Calculated properties

## LiAg3S2 [Ibam, #72]
r2SCAN+rVV10 results
D_calc: 5.24 g/cm³
E_compound − E_competing phases: 17 meV per atom
cohesive energy: 3.32 eV/atom